We ran PET-MAD-S 1.6 (machine-learned potential) on Rh$_4$CuZnGa$_2$ (I4mm) and found that its Hill shear modulus is 82.20 GPa, its aggregate Young's modulus Y (VRH) is 215.0 GPa, its largest normal-mode wavenumber at the simulation cell's Brillouin-zone center is 255.0 cm-1, its energy measured from that of the P4/mmm ordering with an unlike-pair fraction of 100% is 25.61 meV per atom, its Poisson's ratio (Hill) is 0.308 and its longitudinal sound speed in the polycrystalline material is 5.270 km/s.
We ran DFT (r2SCAN) on In$_5$P$_2$N$_2$Sb (C2) and found that its computed energy band gap is 0.00 eV.
When LaScAg2Cd2P4 (P3m1) is calculated with hybrid DFT (HSE06), the unit-cell edge length a is 4.201 Å, the unit-cell edge length c is 27.36 Å, the crystal density is 5.941 g cm⁻³ and the average nearest-neighbour interatomic distance is 2.655 Å.
We ran DFT (r2SCAN) on monoclinic Na3RuF7 (No. 8) and found that its magnetic moment is 0.18 μB/atom.
When NiAgRh$_3$ (Cm) is calculated with DFT (PBEsol), the crystal density is 11.62 g cm⁻³, the average nearest-neighbour interatomic distance is 2.602 Å, the unit-cell edge length a is 8.924 Å, the cell length b is 2.692 Å, the unit-cell edge length c is 6.580 Å and the conventional unit-cell parameter β is 120.7 deg.
We ran mBEEF on Ba2YInAg2S2Se4 (C2/m) (+0.75% uniaxial strain along [100]) and found that its computed energy band gap is 1.07 eV.
When ZrRhAl (P$\bar{6}$2m) is calculated with DFT (r2SCAN), the volume is 17.2 A^3/atom.
When C2H4Sb4 (P21/c) is calculated with rVV10, the volume is 18.6 A^3/atom.
We ran B3LYP on Cu$_3$TaS$_3$Te (R3m) (uniaxially strained by +1% along [1$\bar{1}$00]) and found that its computed min. direct gap is 3.517 eV.
We ran DFT (r2SCAN) on Ta$_5$VPtSb (Pmm2) and found that its magnetic moment is 0.27 μB/atom.
We ran DFT (r2SCAN) on InB$_2$Al$_2$P$_5$ (C222$_1$) and found that its m$_h$* (harmonic average over directions) is 0.329 m_e.
We ran PET-OMat-S (machine-learned potential) on Sc3As2Se (P63/mmc) (remark: without LO-TO splitting) and found that its top zone-centre optical mode is 274 cm-1.
We ran DFT (r2SCAN) on Ga$_4$N$_2$PAs (P3m1) (P3m1 ordered phase, 30% dissimilar pairs) and found that its computed energy band gap is 0.00 eV.
When TaCoSi (Pnma) is calculated with DFT (PBEsol), the bulk modulus B$_0$ is 251 GPa.
We ran hybrid DFT (HSE06) on CuMn2InS4 (I-42m) and found that its formation energy per atom is -0.92 eV/atom.
When tetragonal CrNi2AuN (No. 123) is calculated with AM05 (remark: not the ground state), the density of states N(E) averaged over approximately E$_F$ ± 0.2 eV is 0.676 states/eV per atom, the spin polarisation of the electronic states near the Fermi level is 7.29 % and the max. atomic spin moment m$_s$ is 1.723 μ_B.